Computed values

formula & space group & method & result \\
\hline
rubidium niobium arsenide Rb7NbAs4 & Pmn2_1, No. 31 & r²SCAN+rVV10 & density-of-states mass of conduction electrons 5.4 mₑ; conduction-band effective DOS at 300 K 3.2e+20 cm⁻³; CB1–CB2 separation 0.00 eV; mh* 2.3 mₑ; valence-band density-of-states effective mass 2.2 mₑ; VB effective density of states at 300 K 8.2e+19 cm⁻³ \\
Fe4(C2O4)(PO4)2·2H2O & P21/c & r²SCAN+U+rVV10 & density-of-states mass of conduction electrons 12 mₑ; conduction-band effective DOS at 300 K 1.1e+21 cm⁻³; energy offset of the next same-spin conduction band 0.00 eV; valence-band density-of-states effective mass 23 mₑ; VB effective density of states at 300 K 2.7e+21 cm⁻³; ΔE to next VB (same spin) 0.00 eV \\
cesium thallium beryllium bromide CsTlBeBr4 & P2_1/m, No. 11 & r²SCAN+rVV10 & density-of-states mass of conduction electrons 1.1 mₑ; conduction-band effective DOS at 300 K 3e+19 cm⁻³; CB1–CB2 separation 0.08 eV; mh* 1.4 mₑ; valence-band density-of-states effective mass 2.8 mₑ; VB effective density of states at 300 K 1.2e+20 cm⁻³ \\
manganese niobium oxide MnNb3O6 & C2/m, No. 12 & r²SCAN+U & density-of-states mass of conduction electrons 3.3 mₑ; conduction-band effective DOS at 300 K 1.5e+20 cm⁻³; energy offset of the next same-spin conduction band 0.03 eV; mh* 2.8 mₑ; valence-band density-of-states effective mass 4.5 mₑ; VB effective density of states at 300 K 2.4e+20 cm⁻³ \\
zinc scandium indium fluoride ZnScInF6 & P312, No. 149 & DFT (r2SCAN) & density-of-states mass of conduction electrons 0.69 mₑ; conduction-band effective DOS at 300 K 1.4e+19 cm⁻³; CB1–CB2 separation 0.54 eV; mh* 2.2 mₑ; valence-band density-of-states effective mass 3.2 mₑ; VB effective density of states at 300 K 1.4e+20 cm⁻³ \\
cesium scandium vanadium oxide Cs3ScV2O8 & P-3m1, No. 164 & DFT (r2SCAN) & density-of-states mass of conduction electrons 2.4 mₑ; conduction-band effective DOS at 300 K 9.3e+19 cm⁻³; CB1–CB2 separation 0.00 eV; mh* 4.6 mₑ; valence-band density-of-states effective mass 14 mₑ; VB effective density of states at 300 K 1.3e+21 cm⁻³ \\
sodium molybdenum fluoride Na3MoF7 & Cm, No. 8 & r²SCAN+U & density-of-states mass of conduction electrons 5.2 mₑ; conduction-band effective DOS at 300 K 3e+20 cm⁻³; energy offset of the next same-spin conduction band 1.09 eV; energy of the opposite-spin conduction band minimum above the CBM 0.81 eV; mh* 30 mₑ; valence-band density-of-states effective mass 19 mₑ \\
lithium manganese oxide Li3MnO4 & Pmn2_1, No. 31 & r²SCAN+U & density-of-states mass of conduction electrons 3.0 mₑ; conduction-band effective DOS at 300 K 1.3e+20 cm⁻³; energy offset of the next same-spin conduction band 0.05 eV; energy of the opposite-spin conduction band minimum above the CBM 0.90 eV; mh* 6.2 mₑ; valence-band density-of-states effective mass 6.3 mₑ \\